GaAl3P2As2 [P3m1], (11-20) surface, 3.9 Å film by DFT-HSE06 -> electron affinity 3.48 eV
CuInS2 [Pna21], (010) surface, 11.6 Å film by DFT-PBEsol -> electron affinity 4.51 eV [lab value: CuInS2 (chalcopyrite, I-42d): electron affinity 4.04 eV]
Rb$_2$TeO$_2$F$_4$, (110) film, about 10 Å thick ({10-10} on the underlying hexagonal axes) by DFT-r2SCAN -> electron affinity 2.00 eV
CdSnZn$_2$Te$_4$(100) surface [No. 82], 13.0 Å film by DFT-PBEsol (remark: doubtful: the cells may differ in a second way, such as a distortion that only some of them made, so their differences needn't come from the stated change) -> electron affinity 4.15 eV
YTeBr [Pmmn], sheet, 1 layer by rVV10 -> electron affinity 4.24 eV
CsAuSe$_3$(001) surface [No. 15], 10.6 Å film by DFT-HSE06 -> electron affinity 3.05 eV
In$_8$Te$_2$Se$_3$S$_3$ [No. 8], sheet, 2 layers by HISS (remark: doubtful) -> electron affinity 4.05 eV
Mg2MnCl6, S substituting for Cl (next to 1 Mg and 2 Mn) in a sheet, 1 in 18 by DFT-PBEsol (remark: doubtful) -> electron affinity 5.70 eV